First-principles data

compound	space group	system	functional	remark	Pd-rich equilibrium activation enthalpy of diffusion via V_Pd, with its most stable site as the zero of energy [eV]	Q (V_Pd mechanism, equilibrium, Si-rich, from the most stable site) [eV]
Pd2Si	P-62m	dissolved Mo, rich limits set by the pure elements or spontaneous vacancies, ignoring other compounds	r2SCAN	this method missed its lab check	3.24	1.88